Calculated properties

r²SCAN+D3(BJ) predicts that tetragonal SnSi5C6 (space group #115) has a formation energy of -0.14 eV/atom.
rMS-RPBEl predicts that Mg4GaSn (space group P4/mmm) has a formation energy of -0.12 eV/atom.
optB86b-vdW predicts that CdIn4P4Se (space group R3m) has a formation energy of -0.26 eV/atom.
MS1 gives MoP (space group Pnma) a formation energy of -0.49 eV/atom.
rev-vdW-DF2 predicts that monoclinic Fe2CoPt6Ni3 (space group #12) (remark: doubtful: it includes the strain energy of another functional's geometry) has a formation energy of -0.14 eV/atom.
PBEsol predicts that orthorhombic Ca3VO4 (space group #65) (remark: not the ground state) has a formation energy of -2.64 eV/atom.
PBEsol predicts that monoclinic CsK3Au2BiSb (space group #6) has a formation energy of -0.43 eV/atom.
PBEsol gives monoclinic AuCdAlTe3 (space group #8) a formation energy of -0.27 eV/atom.
MS0 gives YTi2N3 (space group I4/mmm) a formation energy of -1.62 eV/atom.
MACE-MPA-0 (machine-learned potential) gives hexagonal W4AlC2As (space group #187) a formation energy of -0.01 eV/atom.
PBEsol gives orthorhombic Sr2Au (space group #64) a formation energy of -0.47 eV/atom.
MS-PBEl gives orthorhombic Mg3TaNb2Pt6 (space group #65) a formation energy of -0.81 eV/atom.
PBEsol gives orthorhombic Mg2RuCd (space group #44) a formation energy of 0.04 eV/atom.
LDA gives SrPbCu2As2 (space group P-3m1) (remark: doubtful: it includes the strain energy of another functional's geometry) a formation energy of -0.40 eV/atom.
HSE06 predicts that orthorhombic ZrHf2CN2 (space group #44) (remark: doubtful: it includes the strain energy of another functional's geometry) has a formation energy of -1.61 eV/atom.
r2SCAN predicts that tetragonal La4Ag3Zn (space group #123) has a formation energy of -0.28 eV/atom.
HSE06 predicts that CaNi3ZnAl (space group P2/m) has a formation energy of -0.32 eV/atom.
HSE06 predicts that Ag2ZnGeS4 (space group I-42m) has a formation energy of -0.46 eV/atom. Experimentally, Ag2ZnGeS4 (phase not stated) has a formation enthalpy of -449.2 kJ/mol (298 K).
PET-MAD-S 1.6 (machine-learned potential) predicts that LaLuPt2 (space group Amm2) has a formation energy of -1.30 eV/atom.
PBEsol gives tetragonal CaAg2S2 (space group #139) a formation energy of -0.74 eV/atom.
rev-vdW-DF2 gives tetragonal Cd4HgSeTe4 (space group #82) (remark: doubtful: it includes the strain energy of another functional's geometry) a formation energy of -0.35 eV/atom.
r2SCAN predicts that Ga7NAs6 (space group R3m) has a formation energy of -0.33 eV/atom.
LDA predicts that SnGe3 (space group Imm2) (remark: doubtful: it includes the strain energy of another functional's geometry) has a formation energy of 0.07 eV/atom.
HSE06 predicts that Au2SiS3 (space group Cc) has a formation energy of -0.31 eV/atom.
PBEsol predicts that cubic ScRuRhGa (space group #216) has a formation energy of -0.70 eV/atom.
r2SCAN gives Ca6Cu2AuBi3 (space group Immm) a formation energy of -0.65 eV/atom.
HSE06 gives cubic Sr2TiPbO6 (space group #225) (remark: doubtful: it includes the strain energy of another functional's geometry) a formation energy of -2.43 eV/atom.
PBEsol gives trigonal Sn2CGe (space group #156) a formation energy of 0.65 eV/atom.
r²SCAN+D3(BJ) predicts that triclinic KSnSe3 (space group #2) has a formation energy of -0.76 eV/atom.
HSE06 predicts that trigonal ScInAl2O6 (space group #164) has a formation energy of -2.94 eV/atom.
HSE06 gives monoclinic AlPt2Si2 (space group #12) a formation energy of -0.66 eV/atom.
r2SCAN gives Ba4Mg2PtAuSn4 (space group Imm2) a formation energy of -0.69 eV/atom.